First-principles data

bare amorphous HfO2 substrate, reaction [C6H6N]* + Ru(tmm)(CO)3 → [C6H6N]Ru(tmm)(CO)2* + CO (Ru(tmm)(CO)3 = tricarbonyl(trimethylenemethane)ruthenium) at a full inhibitor layer of aniline (bound by aniline → C6H6N* + H*; 1.7 per nm²), less one molecule per cell,, 1.19 nm² cell by rev-vdW-DF2//r2SCAN+rVV10 (remark: not checked against measurements; an unconfirmed saddle; one patch of a glass that a learned potential made; the reference layer relaxed to a lower form) -> ΔE‡ relative to the separated reactants 0.75 eV, activation barrier relative to the adsorbed state 1.60 eV
bare TiN(100), reaction LaCp3 → C15H14La* + H* (by C-H scission, with the H going to the surface's N; LaCp3 = tris(cyclopentadienyl)lanthanum), 1.16 nm² cell by r2SCAN+rVV10 (remark: this method missed its lab check on barriers) -> activation barrier relative to the adsorbed state 0.80 eV, ΔE‡ relative to the separated reactants -0.50 eV